Simulation summary

Q: What does r²SCAN+rVV10 give for an S atom (bonded to 2 H, and to Al of the surface; donating an H bond to F) of intact adsorbed H2S on amorphous Al2O3 surface with F at an areal density of 7.2 atoms/nm² (coverage 0.90 per nm²) (remark: one small patch, and a learned potential made the glass; the surface is metastable, as it has a lower form; a bond of the surface opens)?
A: The shortest bond length S-H is 1.34 Å, the longest bond length S-H is 1.36 Å, the bond length S-Al (to the surface) is 2.49 Å, the hydrogen-bond length from H to its acceptor (donated to F) is 2.05 Å and the height above the adsorbate-free surface's top heavy atom is 0.6 Å.